Simulation summary

compound  space group  method  net magnetic moment μ [μ_B/atom]
rhombohedral Br₉Rb₃W₂  R3m, no. 160  r2SCAN+rVV10  0.00